SrPtGa3 in Cmcm by phonons alone in r²SCAN, at 300 K → r2SCAN electron mean free path at 300 K 10.3 nm
VO(PO4) in P4/n by DD-r²SCANH → theoretical Eg 4.4 eV
YGa in Cmcm by r2SCAN meta-GGA → ρ 5.51 g cm⁻³, E_coh 4.24 eV/atom, DOS at the Fermi level 0.53 per eV per atom
Ti5Al2C3 in R-3m by r2SCAN meta-GGA → ρ 4.16 g cm⁻³, formation energy with respect to competing phases 0 meV atom⁻¹, E_coh 6.19 eV/atom, DOS at the Fermi level 0.31 per eV per atom
ScHfOs2 in Fm-3m by GGA-PBEsol → magnetic moment per atom 0.0 μB per atom
RaBa in Pm-3m by linear response in r²SCAN → EPC constant λ calculated with r2SCAN 0.22
TlCdAsTe3 in R3m by r2SCAN meta-GGA → theoretical Eg 0.3 eV
WTe2O7 in Pmn21 by r²SCAN+D4 → static dielectric constant κ 17
Ba2LuAsO6 in Fm-3m by HSE06 hybrid DFT → enthalpy of formation -2.7 eV/atom
zeta-Nb2O5 by r2SCAN meta-GGA → theoretical Eg 3.0 eV [measured: Nb2O5 (amorphous): band gap = 3.4 eV]
Sr4Cd3Se7 in R3 by HSE06 hybrid DFT → theoretical Eg 2.2 eV
CuScTe2 in P63mc by a calculation of effective masses (r²SCAN on HSE06's structure, without spin-orbit coupling) → minimum eigenvalue of the hole effective-mass tensor 0.324 m₀, mh* along the heaviest direction 0.587 m₀, splitting between the top two valence bands at the VBM 0.00 eV
Na2LiSbS4 in I-42m by r²SCAN, of the electrons alone, at long wavelengths → refractive index 2.150, birefringence δ 0.084
Mo5N6 in P63/mcm by r2SCAN meta-GGA (remark: only rough, in a semimetal) → ratio of the second-largest to the largest principal plasma energy 1
Bi2S2IBr in Pmc21 by HSE06 hybrid DFT → theoretical minimum vertical gap between the valence and conduction bands 2.52 eV
NaLiZnCl4 in Pc by r2SCAN meta-GGA → magnetic moment per atom 0.0 μB per atom
MgGeTe2 in R-3m by r²SCAN+rVV10 → enthalpy of formation -0.5 eV/atom
SbSCl in Pnma by HSE06+D3 → theoretical Eg 2.2 eV
Al2SiCN2 in Imm2 by r2SCAN meta-GGA → volume 10 Å^3/atom
Rb3VO4 in I-42m by r²SCAN, averaged at 300 K → average effective mass of holes 4.24 m₀
NaScCr2O8 in I-4m2 by r2SCAN meta-GGA → enthalpy of formation -2.3 eV/atom
ZnAlSbSe in Pmm2 by HSE06 hybrid DFT → theoretical Eg 0.8 eV
LaB2C4 in Pmma by PBEsol, Reuss's bound at 300 K → BR (300 K, PBEsol) 124.9 GPa
LaCl2 in I4/mmm by r2SCAN meta-GGA → electrical resistivity at 300 K 36 μΩ·cm